First-principles data

NbLaPb2S5O (Pmm2, no. 25) by MACE-MPA-0 (machine-learned potential) (remark: doubtful: the cell and its end members may not have kept one structure) => ΔH_mix relative to Pb2LaNbO6 (Pmm2) and Pb2LaNbS6 (Pmm2) 0.620 meV/atom